Computed values

We ran r2SCAN on In-doped α-Ga2O3 (R-3c) with 6.25% of the Ga sites substituted (2.6×10²¹ cm⁻³) (periodically doped with neutral impurities, r2SCAN cell parameters from before doping, excluding SOC) (remark: not checked against measurements) and found that its impurity scattering potential for electrons (rms matrix element times cell volume) at q = 0.86 Å⁻¹ and 1.91 eV from the conduction band edge is 20 eV Å³.